Computed values

According to DFT-HSE06, orthorhombic Li-Cu compound LiCu3 in Pmm2 has a calculated energy band gap of 0.00 eV.
According to DFT-PBEsol, Sr2TiPtO6 in I4/m has a formation energy per atom of -2.44 eV per atom.
According to DFT-HSE06, orthorhombic HLiPr2S3 in Immm has a largest atomic spin magnetic moment of 1.968 μB.
According to DFT-PBEsol, ZrTi2PdO in I4/mcm has an average volume per atom of 14.3 Å^3/atom.
At the BEEF-vdW level, orthorhombic lanthanum aluminum telluride La2AlTe in Cmcm shows a formation energy per atom of -0.96 eV per atom.
At the DFT-r2SCAN level, tetragonal rhodium nickel antimonide Rh2NiSb in I4/mmm shows a net magnetization of 0.27 μ_B/atom.
According to PET-OMat-S (machine-learned potential), V3Mo2 in Fmmm has an average volume per atom of 14.3 Å^3/atom.
At the PET-OMat-S (machine-learned potential) level, trigonal gallium aluminum nitride GaAl2N3 in P-3m1 (under an applied pressure of 4 GPa) shows an average volume per atom of 8.7 Å^3/atom.
At the DFT (LDA) level, monoclinic Mg2C3 (magnesium sesquicarbide) in C2/m shows a lowest zone-centre optic mode frequency (negative when imaginary) of 234.3 cm^-1.
According to DFT-HSE06, InAlPAs in Pmm2 (on the lattice of InGaPAs) has a lowest zone-centre optic mode frequency (negative when imaginary) of 51.78 cm^-1.
According to N12-SX, Ge4SF6 in R3 (at 1.5 GPa) has a calculated Eg (direct) of 4.181 eV.
According to AM05, Mg2SnSiN4 in I-42m has a calculated energy band gap of 1.37 eV.
According to DFT-PBEsol, rhombohedral scandium indium yttrium nitride Sc2InYN4 in R3m (remark: doubtful) has a c-axis lattice thermal conductivity at room temperature of 5.464 W m⁻¹ K⁻¹.
According to DFT-PBEsol, tetragonal Ta-W compound Ta5W in P4/mmm (remark: without LO-TO splitting) has a highest phonon wavenumber at q = 0 (without LO–TO splitting) of 180 cm^-1.
At the DFT (LDA) level, Co7Ga in Fm-3m shows an electronic density of states near the Fermi level (within about 0.2 eV) of 1.577 states/eV per atom, a spin polarization near the Fermi level of -65.62 % and a largest atomic spin magnetic moment of 1.436 μB.
According to MS2, monoclinic GeHfSi3Ti in C2 has an electronic density of states near the Fermi level (within about 0.4 eV) of 0.335 states/eV per atom.
At the DFT-HSE06 level, cubic tin carbide Sn2C in Fm-3m shows an average volume per atom of 20.8 Å^3/atom.
According to PET-OMAD-S (machine-learned potential), orthorhombic calcium thallium telluride CaTl2Te4 in Cccm (remark: without LO-TO splitting) has a highest phonon wavenumber at q = 0 (without LO–TO splitting) of 169 cm^-1.
At the GW (G0W0@r2SCAN) level, CsLi2P in R-3m (on the lattice of CsLi2As) shows a calculated energy band gap of 1.81 eV.
According to DFT-r2SCAN, Y2Ni2CSi2 in C2/m (at 1.5 GPa) has a unit cell dimension a of 10.77 Å, a lattice parameter b of 3.888 Å, a lattice parameter c of 6.758 Å, a mass density of 5.643 g/cm^3, an average nearest-neighbour interatomic distance of 2.155 Å and a mean first-shell distance ⟨R⟩ for the Ni site of 1.812 Å.
According to SCAN, hexagonal Ti-Cu-Pd-Ga compound Ti2CuPdGa2 in P-6m2 has a formation energy per atom of -0.57 eV per atom.
According to DD-RSH-CAM+SOC, monoclinic strontium cadmium mercury arsenide Sr4CdHgAs4 in Cm ((001) in-plane biaxial strain of +0.5%) has a calculated energy band gap of 0.87 eV.
At the DFT-PBEsol level, cubic Sc-Ta-Mo compound ScTaMo4 in F-43m shows a calculated energy band gap of 0.00 eV.
According to DFT-r2SCAN, triclinic Bi3O8Sb in P-1 has an average volume per atom of 13.7 Å^3/atom.